Computed values

Q: What does r2SCAN+U give for monoclinic Y$_2$CoTiO$_6$ (P2$_1$/c)?
A: The hole effective mass m$_h$* at 5° from the (001) normal is 2.9 mₑ, the m$_h$* along b is 11 mₑ and the effective mass of holes at 5° to the a-axis is 14 mₑ.

Task: estimate the r2SCAN+rVV10 result for orthorhombic BaMnSn$_2$Se$_4$ (Cmcm).
Answer: hole eff. mass (a direction) 0.14 mₑ, m$_h$* along b 0.30 mₑ and effective mass of holes in the c direction 0.35 mₑ

Q: What does r2SCAN+rVV10 give for monoclinic K$_3$CeU$_2$Te$_6$ (C2/m)?
A: The hole eff. mass (a direction) is 2.0 mₑ and the m$_h$* along b is 4.4 mₑ.

Task: estimate the r2SCAN+rVV10 result for rhombohedral CsNa$_2$YCl$_6$ (R3).
Answer: m$_h$ (∥ ab) 3.5 mₑ and effective mass of holes in the c direction 17 mₑ

Q: What does DFT-r2SCAN give for monoclinic Sr$_4$WN$_4$Cl$_2$ (P2$_1$/m)?
A: The hole eff. mass (a direction) is 1.1 mₑ and the m$_h$* along b is 2.3 mₑ.

Q: What does DFT-r2SCAN give for KLiSe (P4/nmm)?
A: The m$_h$ (∥ ab) is 0.94 mₑ.

Q: What does r2SCAN+rVV10 give for monoclinic K$_2$Cu$_2$NpSe$_4$ (C2/m)?
A: The m$_h$* along b is 0.36 mₑ and the hole eff. mass (a direction) is 5.9 mₑ.

Q: What does DFT-r2SCAN give for CaO (P63/mmc)?
A: The m$_h$ (∥ ab) is 3.1 mₑ and the effective mass of holes in the c direction is 0.41 mₑ.

Q: What does DFT-r2SCAN give for RbScO2 (R-3m)?
A: The m$_h$ (∥ ab) is 1.8 mₑ and the effective mass of holes in the c direction is 2.6 mₑ.

Task: estimate the r2SCAN+rVV10 result for orthorhombic SrIn$_2$Te$_2$Se$_2$ (Cccm).
Answer: m$_h$* along b 0.41 mₑ, effective mass of holes in the c direction 1.2 mₑ and hole eff. mass (a direction) 1.2 mₑ

Task: estimate the r2SCAN+rVV10 result for triclinic ZnIn$_2$TeS$_3$ (P1).
Answer: hole effective mass at 7° from [11−1] 0.22 mₑ, hole effective mass at 19° from [111] 1.2 mₑ and hole effective mass at 19° from [1−10] 3.7 mₑ

Task: estimate the DFT-r2SCAN result for monoclinic Bi$_3$O$_4$F (P2/c).
Answer: m* of holes at 4° from the c-axis 1.2 mₑ, m$_h$* along b 3.3 mₑ and hole effective mass at 4 degrees from the direction perpendicular to the bc plane 7.5 mₑ

Q: What does DFT-r2SCAN give for triclinic Li$_8$Nb$_2$O$_9$ (P-1)?
A: The hole effective mass m$_h$* at 4° from the b* axis is 4.7 mₑ, the effective mass of holes at 4° to the a-axis is 8.0 mₑ and the hole effective mass perpendicular to the ab plane is 31 mₑ.

Task: estimate the DFT-r2SCAN result for CsMg3ZnP3 (Pmm2).
Answer: hole eff. mass (a direction) 1.3 mₑ, effective mass of holes in the c direction 1.4 mₑ and m$_h$* along b 2.1 mₑ

Q: What does r2SCAN+rVV10 give for monoclinic KTl$_2$BSe$_3$ (P2$_1$/m)?
A: The hole effective mass at 11° from [10−1] is 0.28 mₑ, the m$_h$* along b is 0.65 mₑ and the hole effective mass at 23° from [101] is 3.0 mₑ.

Task: estimate the r2SCAN+rVV10 result for C6H4Ag2N2O5 (P21/c).
Answer: m$_h$* along b 2.8 mₑ, hole effective mass at 2° from [101] 5.1 mₑ and hole effective mass at 4° from [10−1] 49 mₑ

Task: estimate the r2SCAN+U result for orthorhombic Fe$_2$V$_3$O$_8$ (Cmc2$_1$).
Answer: m$_h$* along b 4.3 mₑ and hole eff. mass (a direction) 7.7 mₑ

Task: estimate the DFT-r2SCAN result for monoclinic Li$_4$MgSeO$_6$ (C2).
Answer: hole effective mass at 2° from [101] 1.5 mₑ, m$_h$* along b 1.9 mₑ and hole effective mass at 2° from [10−1] 8.2 mₑ

Task: estimate the DFT-r2SCAN result for rhombohedral CeCr$_4$S$_8$ (R-3m).
Answer: m$_h$ (∥ ab) 2.7 mₑ and effective mass of holes in the c direction 12 mₑ

Task: estimate the r2SCAN+rVV10 result for monoclinic C$_{10}$H$_{14}$CuIS$_2$ (C2/m).
Answer: effective mass of holes at 11° to the a-axis 15 mₑ, m$_h$* along b 22 mₑ and hole effective mass m$_h$* at 11° from the (001) normal 35 mₑ

Q: What does r2SCAN+U+rVV10 give for trigonal NaTlNiCl$_6$ (P-31c)?
A: The m$_h$ (∥ ab) is 5.1 mₑ and the effective mass of holes in the c direction is 40 mₑ.

Q: What does r2SCAN+U+rVV10 give for monoclinic NaMg$_2$MnBr$_8$ (P2/m)?
A: The hole effective mass at 17° from [101] is 0.89 mₑ, the hole effective mass at 12° from [10−1] is 4.2 mₑ and the m$_h$* along b is 7.6 mₑ.

Task: estimate the r2SCAN+U result for orthorhombic GeVO$_4$ (Cmmm).
Answer: effective mass of holes in the c direction 1.4 mₑ

Task: estimate the r2SCAN+rVV10 result for orthorhombic KInBr$_4$ (potassium tetrabromoindate) (Pnna).
Answer: hole eff. mass (a direction) 4.6 mₑ, m$_h$* along b 7.1 mₑ and effective mass of holes in the c direction 9.0 mₑ

Q: What does r2SCAN+rVV10 give for rhombohedral Sr$_2$SeS (R3m)?
A: The m$_h$ (∥ ab) is 1.2 mₑ and the effective mass of holes in the c direction is 1.6 mₑ.

Q: What does r2SCAN+U give for orthorhombic Al$_2$CrO$_5$ (Cmcm)?
A: The effective mass of holes in the c direction is 1.5 mₑ, the hole eff. mass (a direction) is 5.5 mₑ and the m$_h$* along b is 8.4 mₑ.

Task: estimate the r2SCAN+rVV10 result for triclinic C$_{20}$H$_{22}$N$_2$O (P1).
Answer: hole effective mass m$_h$* at 20° from the b* axis 3.2 mₑ and effective mass of holes at 19° to the a-axis 4.7 mₑ

Task: estimate the r2SCAN+U result for trigonal Ca$_3$Fe$_3$SbSi$_2$O$_{14}$ (P321).
Answer: m$_h$ (∥ ab) 16 mₑ and effective mass of holes in the c direction 12 mₑ

Task: estimate the r2SCAN+rVV10 result for orthorhombic Rb$_4$ClF$_3$ (Cmmm).
Answer: effective mass of holes in the c direction 1.5 mₑ and hole eff. mass (a direction) 17 mₑ

Task: estimate the DFT-r2SCAN result for tetragonal SrCuSeF (P4/nmm).
Answer: m$_h$ (∥ ab) 0.70 mₑ

Task: estimate the r2SCAN+rVV10 result for CsLiAc2S4 (Cmcm).
Answer: effective mass of holes in the c direction 1.1 mₑ, hole eff. mass (a direction) 3.8 mₑ and m$_h$* along b 7.7 mₑ

Task: estimate the r2SCAN+rVV10 result for ThSn2F8 (C2/m).
Answer: hole effective mass along a* 3.8 mₑ, m$_h$* along b 4.0 mₑ and effective mass of holes in the c direction 6.4 mₑ